orthorhombic iron monoboride (Pnma), ε_[100] = -3%, uniaxial
functional: DFT (PBEsol)
magnetic moment per atom: 0.53 Bohr magnetons per atom
experiment: unstrained FeB (FeB type, Pnma): saturation moment per atom = 0.56 μB (bulk magnetic measurements)

hexagonal VSSe (P-6m2), AFM, alternating (0001) planes
functional: PBE+D3(BJ)
magnetic moment per atom: 0.02 Bohr magnetons per atom